We ran DFT (r2SCAN) on Ga₂Rh₂La₃ (space group Pbcm) and found that its product of resistivity and electron mean free path along the least favourable axis is 56.8 ×10⁻¹⁶ Ω m².

We ran DFT (r2SCAN) on Re₂SbO₆ (space group C2/c) and found that its product of resistivity and electron mean free path along the least favourable axis is 366 ×10⁻¹⁶ Ω m².

We ran DFT (r2SCAN) on RhNi₃La₂Si₄ (space group P4̄m2) and found that its product of resistivity and electron mean free path along the least favourable axis is 38.1 ×10⁻¹⁶ Ω m².

We ran DFT (r2SCAN) on Pd₄RhLa₂Sb₃ (space group P4̄m2) and found that its product of resistivity and electron mean free path along the least favourable axis is 40.5 ×10⁻¹⁶ Ω m².

When Ag2Sn (space group I4/mmm) is calculated with DFT (r2SCAN), the product of resistivity and electron mean free path along the least favourable axis is 14.7 ×10⁻¹⁶ Ω m².

We ran DFT (r2SCAN) on RhCa₃ (space group Pnma) and found that its product of resistivity and electron mean free path along the least favourable axis is 34.7 ×10⁻¹⁶ Ω m².

We ran r²SCAN+rVV10 on Ag₂AsSe₅ (space group P1) and found that its product of resistivity and electron mean free path along the least favourable axis is 74.7 ×10⁻¹⁶ Ω m².

When BiSr₂O₄ (space group Pbam) is calculated with DFT (r2SCAN), the product of resistivity and electron mean free path along the least favourable axis is 82.8 ×10⁻¹⁶ Ω m².